crystal, case, functional, remark, result
gaseous bis(hexafluoroacetylacetonato)palladium (Pd(hfac)2), "C atom (bonded to O and 2 C; one of 4 alike), single molecule in vacuum", PBEsol ΔSCF on r2SCAN+rVV10 geometries, "its lab check passed, but lacked some of these elements", carbon 1s ionisation energy referred to the vacuum level and calibrated against one measured line 293.66 eV; C 1s CLS relative to C coordinated to 4 H in an isolated CH4 molecule 2.82 eV
amorphous SiO2 with 4.1 Si-CH3 per nm², "C atom (in a molecule with no bond to the surface; bonded to H and 2 C; one of 5 alike) of intact adsorbed SiPh(OMe)3, coverage 0.69 per nm²", HSE06 ΔSCF on r2SCAN+rVV10 geometries, "its lab check passed, but had no case like this; one small patch, and a learned potential made the glass", carbon 1s ionisation energy referred to the adsorbate-free surface's vacuum level after calibration against a single measured line 289.16 eV
clean Mo(110) surface, "C atom (bonded to 2 H, C and Zn, and to Mo of the surface) of intact adsorbed ZnEt2, at a coverage of 0.89/nm²", RPBE ΔSCF on r2SCAN+rVV10 geometries, "its lab check passed, but had no case like this; at best metastable, as a reacted form is lower", binding energy Eb of the carbon 1s level with respect to the Fermi energy after calibration to one experimental line 283.84 eV
clean Al(111) surface, "C atom (in C6H18HfN3; bonded to 3 H and N; one of 6 alike) of the adsorbed product of the step Hf(NMe2)4 → Hf(NMe2)3* + NMe2*, at a coverage of 0.91/nm²", PBEsol ΔSCF on r2SCAN+rVV10 geometries, "its lab check passed, but had no case like this; the product may have lower forms; the hole is probably overscreened in this small cell; a charge-transfer final state, so the main line may lie higher", binding energy Eb of the carbon 1s level with respect to the Fermi energy after calibration to one experimental line 286.20 eV
Ir(111) slab with a p(2×2) array of O adatoms in threefold fcc positions (¼ monolayer), "C atom (bonded to H, 2 C and Ir; one of 7 alike) of intact adsorbed (1,3-cyclohexadiene)(methylcyclopentadienyl)iridium, at a coverage of 0.98/nm²", PBEsol ΔSCF on r2SCAN+rVV10 geometries, "its lab check passed, but had no case like this", binding energy Eb of the carbon 1s level with respect to the Fermi energy after calibration to one experimental line 284.79 eV
amorphous Al2O3 with 7.2 F per nm², "C atom (bonded to 2 H, O and C) of intact adsorbed EtOH, coverage 0.90 per nm²", PBEsol ΔSCF on r2SCAN+rVV10 geometries, "its lab check passed, but had no case like this; one small patch, and a learned potential made the glass; the surface is metastable, as it has a lower form", carbon 1s ionisation energy referred to the adsorbate-free surface's vacuum level after calibration against a single measured line 293.46 eV
clean RuAl(110), "C atom (in C6H18N3Sn; bonded to 3 H and N; C-N 1.44 Å; one of 5 alike) of reacted Sn(NMe2)4 (split into C6H18N3Sn (on Al and Ru) and C2H6N (on Al and Ru)), at a coverage of 1.00/nm²", PBEsol ΔSCF on r2SCAN+rVV10 geometries, "its lab check passed, but had no case like this; other products may be lower", binding energy Eb of the carbon 1s level with respect to the Fermi energy after calibration to one experimental line 285.03 eV
clean Ru(0001) surface, "C atom (bonded to 3 H and C; one of 3 alike) of intact adsorbed tBuCOOH, at a coverage of 0.99/nm²", r2SCAN ΔSCF on r2SCAN+rVV10 geometries, "its lab check passed, but had no case like this; the hole is probably overscreened in this small cell; a charge-transfer final state, so the main line may lie higher", binding energy Eb of the carbon 1s level with respect to the Fermi energy after calibration to one experimental line 285.66 eV
clean Si-Co-Si trilayer-terminated CoSi2(111), "C atom (in C3H5O; bonded to O and C, and to Co of the surface) of reacted EtCOOH (split into C3H5O (on Co and Si) and OH (on Si)), at a coverage of 0.91/nm²", r2SCAN ΔSCF on r2SCAN+rVV10 geometries, "its lab check passed, but had no case like this; other products may be lower", binding energy Eb of the carbon 1s level with respect to the Fermi energy after calibration to one experimental line 285.05 eV
"Si(100)-(2×1), with one OH and one H on each dimer, and every OH on the same side of the row", "C atom (in C9H24HfN3; bonded to 3 H and C; one of 3 alike) of the adsorbed product of the step O-H* + Hf(NEtMe)4 → O-Hf(NEtMe)3* + HNEtMe, coverage 0.85 per nm²", r2SCAN ΔSCF on r2SCAN+rVV10 geometries, "its lab check passed, but had no case like this; the product may have lower forms", carbon 1s ionisation energy referred to the adsorbate-free surface's vacuum level after calibration against a single measured line 289.36 eV
"OH-terminated m-HfO2(-111) (terminal OH: 2.3 nm⁻², bridging OH: 2.3 nm⁻²)", "C atom (bonded to 2 H, C and Al, and to Hf of the surface) of intact adsorbed AlEt3, at a coverage of 0.76/nm²", r2SCAN ΔSCF on r2SCAN+rVV10 geometries, "its lab check passed, but had no case like this; a bond of the surface opens", carbon 1s ionisation energy referred to the adsorbate-free surface's vacuum level after calibration against a single measured line 288.67 eV
clean AlN(10-10), "C atom (in C2H5O; bonded to 3 H and C) of reacted EtOH (split into C2H5O (on Al) and H (on N)), at a coverage of 1.08/nm²", PBEsol ΔSCF on r2SCAN+rVV10 geometries, "its lab check passed, but had no case like this; other products may be lower", carbon 1s ionisation energy referred to the adsorbate-free surface's vacuum level after calibration against a single measured line 289.74 eV